First-principles data

ZnN<sub>6</sub> (C2, no. 5); r²SCAN; lattice parameter along the a axis 10.97 Å; unit cell dimension b 5.633 Å; density 2.516 g/cm3; avg. NN distance r<sub>NN</sub> 1.279 Å; β angle of the conventional unit cell 117.4 degrees; shortest N nearest-neighbour distance 1.133 Å
AuSn (P2<sub>1</sub>/m, no. 11); LAK (remark: doubtful: it includes the strain energy of another functional's geometry); relative energy E<sub>rel</sub> (reference: P63/mmc structure) 20.39 meV per atom
lutetium pyrogermanate (C2/m, no. 12); PBEsol; incompressibility 137 GPa
ZrSi<sub>2</sub>C<sub>3</sub> (Pmm2, no. 25); PET-OMAD-S (machine-learned potential); mean atomic volume 12.2 Å3/atom
Ga<sub>4</sub>AlAs<sub>2</sub>P<sub>3</sub> (Imm2, no. 44); r²SCAN; density 4.287 g/cm3; avg. NN distance r<sub>NN</sub> 2.380 Å; lattice parameter along the a axis 3.918 Å; unit cell dimension b 19.59 Å; length of lattice vector c 5.538 Å; mean bond length between the P site and its 4 nearest neighbours 2.372 Å
Al<sub>5</sub>Bi<sub>2</sub>AsSb<sub>2</sub> (R3m, no. 160); r2SCAN+SOC; mean atomic volume 29.1 Å3/atom
CaSn (Cmcm, no. 63); LDA; mean atomic volume 28.1 Å3/atom
WCr<sub>2</sub> (Fd-3m, no. 227); LDA; electronic density of states near the Fermi level (within about 0.2 eV) 1.543 states/eV per atom
Ga<sub>5</sub>BSb<sub>6</sub> (Pmm2, no. 25); r²SCAN; density 5.621 g/cm3; avg. NN distance r<sub>NN</sub> 2.530 Å; lattice parameter along the a axis 4.225 Å; unit cell dimension b 12.73 Å; length of lattice vector c 5.985 Å; Sb-site bond distance averaged over the first neighbor shell 2.577 Å
SbRh3 (Pm-3m); r2SCAN+SOC; E<sub>form</sub> -0.27 eV per atom
MgCd<sub>4</sub>Hg<sub>3</sub>Se<sub>8</sub> (P3m1, no. 156); r²SCAN; directional harmonic mean hole mass ⟨1/m<sub>h</sub>*⟩⁻¹ 0.173 m_e
Cu<sub>2</sub>MnTiS<sub>2</sub>Se<sub>2</sub> (Fmm2, no. 42); PBEsol (remark: not the ground state); minimum optical phonon frequency ω<sub>min</sub> at the Γ point (imaginary modes negative) 43.88 1/cm